First-principles data

crystal  space group  system  method  remark  result
sulvanite-type copper tantalum telluride  -  -  HSE06  -  ΔH_f -0.40 eV atom⁻¹
Ti₁₀Mo₇Al₄₇  Pmmm, no. 47  -  r2SCAN  -  ΔH_f -0.39 eV atom⁻¹
CrSi₂N₄  R3m, no. 160  -  HSE06  -  computed direct gap E_g^dir 1.70 eV
HfMn₂Al₅  I4/mmm, no. 139  -  r2SCAN  -  maximum local magnetic moment 2.95 μB; net magnetization 0.54 T; magnitude of the spin polarisation P at the Fermi energy 28 %; magnetic energy difference ΔE = E_other − E_FM (lowest-energy other order) 10 meV per magnetic atom
Ba₃La₂Sb₃  P6₃/mcm, no. 193  -  r2SCAN  -  G 20 GPa; elastic modulus 51 GPa
cubic perovskite CsHgCl₃  -  -  r²SCAN+rVV10  -  density 4.96 g/cm3; energy above the lowest-energy combination of other phases 7 meV atom⁻¹; E_coh 2.59 eV atom⁻¹; density of states at the Fermi level 0.04 per eV per atom
Sm₂₃Mg₄Pt₇  P6₃mc, no. 186  (0001) slab  r2SCAN  -  surface energy per unit area 0.98 J m-2
In₆WO₁₂  R-3, no. 148  -  r2SCAN  -  ΔH_f -1.95 eV atom⁻¹
YAlSi  Cmcm, no. 63  -  r2SCAN  -  density 4.06 g/cm3; energy above the lowest-energy combination of other phases 5 meV atom⁻¹; density of states at the Fermi level 0.28 per eV per atom
CdAl₂GeAs₄  I-4, no. 82  -  r2SCAN  -  electronic part of the relative permittivity at the r²SCAN level 10.84
KAg2VO4  I-42d  -  r²SCAN+rVV10  -  net spin moment 0.00 Bohr magnetons per atom
NaCu₄Cd₂ZnGa₄  P4/mbm, no. 127  (101) slab  r2SCAN  -  surface energy per unit area 0.85 J m-2
LuZr₂As₃  R-3m, no. 166  (10-14) slab  r2SCAN  -  r2SCAN-calculated hydrogen adsorption energy ΔE_H -0.67 eV
La₈CoNi₃  Pm, no. 6  -  r²SCAN+rVV10  -  compression modulus 40 GPa
La₁₂PtBi₆Se₅  C2/m, no. 12  -  r²SCAN+rVV10  -  density 7.55 g/cm3; energy above the lowest-energy combination of other phases 37 meV atom⁻¹; E_coh 5.24 eV atom⁻¹; density of states at the Fermi level 0.43 per eV per atom
Sb₉Te₄  R-3m, no. 166  -  optB88-vdW  -  ΔH_f -0.02 eV atom⁻¹
Sr₆Nb₇O₂₁  R-3, no. 148  -  r2SCAN  -  density 5.54 g/cm3; energy above the lowest-energy combination of other phases 4 meV atom⁻¹; E_coh 6.52 eV atom⁻¹; density of states at the Fermi level 0.22 per eV per atom
BaCa₄O₅  R-3m, no. 166  -  r2SCAN  -  density 4.15 g/cm3; energy above the lowest-energy combination of other phases 62 meV atom⁻¹; E_coh 5.52 eV atom⁻¹
Sn₅O₆  Cc, no. 9  -  HSE06  -  computed direct gap E_g^dir 2.64 eV
Mn₁₆TeSe₁₅  I-43m, no. 217  -  HSE06  -  computed E_gap 2.97 eV
SnSi₉  Cc, no. 9  (150) slab  r2SCAN  may be polar  surface energy per unit area 1.50 J m-2
Li₄Zn₃S₅  I-4m2, no. 119  -  r2SCAN  -  compression modulus 60 GPa
CuP15  P-1  -  r2SCAN  -  compression modulus 21 GPa
ZnBe2S3  Cmc21  -  r²SCAN+rVV10  -  net spin moment 0.00 Bohr magnetons per atom
La₃Cu₅  Cmcm, no. 63  -  r2SCAN  -  net spin moment 0.00 Bohr magnetons per atom
Ti3VC4  Cmmm  -  r2SCAN  -  net spin moment 0.00 Bohr magnetons per atom
TaW₂Mo₂  P4/mmm, no. 123  NM calculation  r2SCAN  -  ΔH_f -0.12 eV atom⁻¹
Li₂PbTeO₆  Pnn2, no. 34  (100) slab  r²SCAN+rVV10  -  semilocal EA 6.10 eV; E_vac − E_VBM (semilocal DFT) 8.17 eV
W4Al3B4  Immm  -  r2SCAN  -  density 11.46 g/cm3; energy above the lowest-energy combination of other phases 17 meV atom⁻¹; E_coh 6.45 eV atom⁻¹; density of states at the Fermi level 0.21 per eV per atom
Mg₂SnGeP₄  Pc, no. 7  -  HSE06  -  computed E_gap 2.15 eV
GeSiSb2As2  Pbam  -  HSE06  -  computed E_gap 1.30 eV
FeSi-type RuSi  P213  interstitial H  r2SCAN  -  E_bind (single H interstitial) -0.90 eV; volume change on inserting one H atom 3.0 Å³; change in total cell magnetisation on addition of one hydrogen atom 1 μB